Calculated properties

Crystal	Case	Theory	Remark	Result
isolated Ti⁰–As⁰ atom pair	lowest electronic state found, classical scattering by the repulsive part of the potential, by centre-of-mass energy	scalar-relativistic LDA	not checked against measurements	diffusion cross section at 100 eV 3.73 Å²; diffusion cross section at 300 eV 2.28 Å²; diffusion cross section at 1000 eV 1.14 Å²; diffusion cross section at 3000 eV 0.574 Å²
isolated Zn⁰–Tl⁰ atom pair	lowest electronic state found, classical scattering by the repulsive part of the potential, by centre-of-mass energy	scalar-relativistic ωB97M-V	not checked against measurements	diffusion cross section at 100 eV 4.82 Å²; diffusion cross section at 300 eV 3.11 Å²; diffusion cross section at 1000 eV 1.74 Å²; diffusion cross section at 3000 eV 0.966 Å²
an isolated pair of neutral Cu and Se atoms	lowest electronic state found, classical scattering by the repulsive part of the potential, by centre-of-mass energy	scalar-relativistic LDA	not checked against measurements	diffusion cross section at 100 eV 3.57 Å²; diffusion cross section at 300 eV 2.31 Å²; diffusion cross section at 1000 eV 1.29 Å²; diffusion cross section at 3000 eV 0.660 Å²
isolated Rb⁰–Cs⁰ atom pair	lowest electronic state found, classical scattering by the repulsive part of the potential, by centre-of-mass energy	scalar-relativistic MP2	not checked against measurements	diffusion cross section at 100 eV 6.29 Å²; diffusion cross section at 300 eV 3.67 Å²; diffusion cross section at 1000 eV 1.91 Å²; diffusion cross section at 3000 eV 0.999 Å²
isolated Mn⁰–Ir⁰ atom pair	lowest electronic state found, classical scattering by the repulsive part of the potential, by centre-of-mass energy	scalar-relativistic CCSD(T)	not checked against measurements; less sure, as one determinant describes the pair poorly	diffusion cross section at 100 eV 4.04 Å²
isolated Au⁰–Hg⁰ atom pair	lowest electronic state found, classical scattering by the repulsive part of the potential, by centre-of-mass energy	scalar-relativistic MP2	not checked against measurements; less sure, as one determinant describes the pair poorly	diffusion cross section at 300 eV 4.07 Å²
isolated F⁰–V⁰ atom pair	lowest electronic state found, classical scattering by the repulsive part of the potential, by centre-of-mass energy	scalar-relativistic ωB97M-V	not checked against measurements	diffusion cross section at 100 eV 2.15 Å²; diffusion cross section at 300 eV 1.25 Å²; diffusion cross section at 1000 eV 0.617 Å²; diffusion cross section at 3000 eV 0.260 Å²
an isolated pair of neutral Pb and Bi atoms	lowest electronic state found, classical scattering by the repulsive part of the potential, by centre-of-mass energy	scalar-relativistic MP2	not checked against measurements	diffusion cross section at 100 eV 6.42 Å²; diffusion cross section at 300 eV 4.33 Å²
an isolated pair of neutral Al and Rh atoms	lowest electronic state found, classical scattering by the repulsive part of the potential, by centre-of-mass energy	scalar-relativistic CCSD(T)	not checked against measurements	diffusion cross section at 100 eV 3.56 Å²; diffusion cross section at 300 eV 2.19 Å²; diffusion cross section at 1000 eV 1.09 Å²; diffusion cross section at 3000 eV 0.522 Å²
isolated P⁰–Ru⁰ atom pair	lowest electronic state found, classical scattering by the repulsive part of the potential, by centre-of-mass energy	scalar-relativistic PBE0	not checked against measurements	diffusion cross section at 100 eV 3.62 Å²; diffusion cross section at 300 eV 2.28 Å²; diffusion cross section at 1000 eV 1.16 Å²; diffusion cross section at 3000 eV 0.560 Å²
isolated I⁰–Re⁰ atom pair	lowest electronic state found, classical scattering by the repulsive part of the potential, by centre-of-mass energy	scalar-relativistic CCSD(T)	not checked against measurements	diffusion cross section at 100 eV 5.90 Å²; diffusion cross section at 300 eV 3.82 Å²; diffusion cross section at 1000 eV 2.17 Å²; diffusion cross section at 3000 eV 1.22 Å²
an isolated pair of neutral Cl and Ta atoms	lowest electronic state found, classical scattering by the repulsive part of the potential, by centre-of-mass energy	scalar-relativistic LDA	not checked against measurements	diffusion cross section at 100 eV 4.06 Å²; diffusion cross section at 300 eV 2.53 Å²; diffusion cross section at 1000 eV 1.35 Å²; diffusion cross section at 3000 eV 0.696 Å²
isolated Kr⁰–Ta⁰ atom pair	lowest electronic state found, classical scattering by the repulsive part of the potential, by centre-of-mass energy	scalar-relativistic LDA	not checked against measurements	diffusion cross section at 100 eV 5.03 Å²; diffusion cross section at 300 eV 3.18 Å²; diffusion cross section at 1000 eV 1.77 Å²; diffusion cross section at 3000 eV 0.987 Å²
isolated Zr⁰–Ba⁰ atom pair	lowest electronic state found, classical scattering by the repulsive part of the potential, by centre-of-mass energy	scalar-relativistic r²SCAN	not checked against measurements	diffusion cross section at 100 eV 5.75 Å²; diffusion cross section at 300 eV 3.60 Å²; diffusion cross section at 1000 eV 1.94 Å²; diffusion cross section at 3000 eV 1.04 Å²
isolated Be⁰–B⁰ atom pair	lowest electronic state found, classical scattering by the repulsive part of the potential, by centre-of-mass energy	scalar-relativistic Hartree-Fock	not checked against measurements	diffusion cross section at 100 eV 0.909 Å²; diffusion cross section at 300 eV 0.368 Å²; diffusion cross section at 1000 eV 0.115 Å²; diffusion cross section at 3000 eV 0.0300 Å²
isolated Fe⁰–Lu⁰ atom pair	lowest electronic state found, classical scattering by the repulsive part of the potential, by centre-of-mass energy	scalar-relativistic ωB97M-V	not checked against measurements	diffusion cross section at 100 eV 3.79 Å²; diffusion cross section at 300 eV 2.51 Å²; diffusion cross section at 1000 eV 1.49 Å²; diffusion cross section at 3000 eV 0.828 Å²
isolated Na⁰–Ge⁰ atom pair	lowest electronic state found, classical scattering by the repulsive part of the potential, by centre-of-mass energy	scalar-relativistic MP2	not checked against measurements	diffusion cross section at 100 eV 2.87 Å²; diffusion cross section at 300 eV 1.70 Å²; diffusion cross section at 1000 eV 0.817 Å²; diffusion cross section at 3000 eV 0.372 Å²
isolated C⁰–Cu⁰ atom pair	lowest electronic state found, classical scattering by the repulsive part of the potential, by centre-of-mass energy	scalar-relativistic PBE0	not checked against measurements	diffusion cross section at 100 eV 1.87 Å²; diffusion cross section at 300 eV 1.08 Å²; diffusion cross section at 1000 eV 0.519 Å²; diffusion cross section at 3000 eV 0.214 Å²
isolated He⁰–Ta⁰ atom pair	lowest electronic state found, classical scattering by the repulsive part of the potential, by centre-of-mass energy	scalar-relativistic CCSD(T)	not checked against measurements	diffusion cross section at 100 eV 1.73 Å²; diffusion cross section at 300 eV 0.894 Å²; diffusion cross section at 1000 eV 0.384 Å²; diffusion cross section at 3000 eV 0.155 Å²
isolated Nb⁰–La⁰ atom pair	lowest electronic state found, classical scattering by the repulsive part of the potential, by centre-of-mass energy	scalar-relativistic PBE0	not checked against measurements	diffusion cross section at 100 eV 5.36 Å²; diffusion cross section at 300 eV 3.49 Å²; diffusion cross section at 1000 eV 1.93 Å²; diffusion cross section at 3000 eV 1.05 Å²
isolated S⁰–V⁰ atom pair	lowest electronic state found, classical scattering by the repulsive part of the potential, by centre-of-mass energy	scalar-relativistic MP2	not checked against measurements; less sure, as one determinant describes the pair poorly	diffusion cross section at 100 eV 3.09 Å²; diffusion cross section at 300 eV 1.87 Å²; diffusion cross section at 1000 eV 0.891 Å²; diffusion cross section at 3000 eV 0.398 Å²
an isolated pair of neutral Na and Cd atoms	lowest electronic state found, classical scattering by the repulsive part of the potential, by centre-of-mass energy	scalar-relativistic MP2	not checked against measurements	diffusion cross section at 100 eV 3.60 Å²; diffusion cross section at 300 eV 2.12 Å²; diffusion cross section at 1000 eV 1.03 Å²; diffusion cross section at 3000 eV 0.490 Å²
isolated Ar⁰–Xe⁰ atom pair	lowest electronic state found, classical scattering by the repulsive part of the potential, by centre-of-mass energy	scalar-relativistic MP2	the same calculation in r2SCAN missed its lab check on noble gases' repulsion below 80 eV	diffusion cross section at 100 eV 5.26 Å²; diffusion cross section at 300 eV 3.00 Å²; diffusion cross section at 1000 eV 1.45 Å²; diffusion cross section at 3000 eV 0.701 Å²
isolated K⁰–Mn⁰ atom pair	lowest electronic state found, classical scattering by the repulsive part of the potential, by centre-of-mass energy	scalar-relativistic LDA	not checked against measurements	diffusion cross section at 100 eV 3.10 Å²; diffusion cross section at 300 eV 1.81 Å²; diffusion cross section at 1000 eV 0.955 Å²; diffusion cross section at 3000 eV 0.452 Å²
an isolated pair of neutral Be and Pb atoms	lowest electronic state found, classical scattering by the repulsive part of the potential, by centre-of-mass energy	scalar-relativistic LDA	not checked against measurements	diffusion cross section at 100 eV 2.72 Å²; diffusion cross section at 300 eV 1.52 Å²; diffusion cross section at 1000 eV 0.695 Å²; diffusion cross section at 3000 eV 0.303 Å²
isolated F⁰–Ni⁰ atom pair	lowest electronic state found, classical scattering by the repulsive part of the potential, by centre-of-mass energy	scalar-relativistic Hartree-Fock	not checked against measurements	diffusion cross section at 100 eV 2.32 Å²; diffusion cross section at 300 eV 1.30 Å²; diffusion cross section at 1000 eV 0.632 Å²; diffusion cross section at 3000 eV 0.290 Å²
isolated N⁰–Re⁰ atom pair	lowest electronic state found, classical scattering by the repulsive part of the potential, by centre-of-mass energy	scalar-relativistic ωB97M-V	not checked against measurements	diffusion cross section at 100 eV 2.64 Å²; diffusion cross section at 300 eV 1.66 Å²; diffusion cross section at 1000 eV 0.863 Å²; diffusion cross section at 3000 eV 0.413 Å²
an isolated pair of neutral He and Os atoms	lowest electronic state found, classical scattering by the repulsive part of the potential, by centre-of-mass energy	scalar-relativistic PBE0	not checked against measurements	diffusion cross section at 100 eV 1.68 Å²; diffusion cross section at 300 eV 0.905 Å²; diffusion cross section at 1000 eV 0.395 Å²; diffusion cross section at 3000 eV 0.159 Å²
isolated Ni⁰–I⁰ atom pair	lowest electronic state found, classical scattering by the repulsive part of the potential, by centre-of-mass energy	scalar-relativistic r²SCAN	not checked against measurements	diffusion cross section at 100 eV 4.30 Å²; diffusion cross section at 300 eV 2.78 Å²; diffusion cross section at 1000 eV 1.55 Å²; diffusion cross section at 3000 eV 0.817 Å²
an isolated pair of neutral N and Fe atoms	lowest electronic state found, classical scattering by the repulsive part of the potential, by centre-of-mass energy	scalar-relativistic LDA	not checked against measurements	diffusion cross section at 100 eV 1.78 Å²; diffusion cross section at 300 eV 1.09 Å²; diffusion cross section at 1000 eV 0.540 Å²; diffusion cross section at 3000 eV 0.226 Å²
isolated C⁰–Ca⁰ atom pair	lowest electronic state found, classical scattering by the repulsive part of the potential, by centre-of-mass energy	scalar-relativistic ωB97M-V	not checked against measurements	diffusion cross section at 100 eV 1.97 Å²; diffusion cross section at 300 eV 1.11 Å²; diffusion cross section at 1000 eV 0.462 Å²; diffusion cross section at 3000 eV 0.180 Å²
isolated Se⁰–Ta⁰ atom pair	lowest electronic state found, classical scattering by the repulsive part of the potential, by centre-of-mass energy	scalar-relativistic CCSD(T)	not checked against measurements	diffusion cross section at 100 eV 4.79 Å²; diffusion cross section at 300 eV 3.05 Å²; diffusion cross section at 1000 eV 1.71 Å²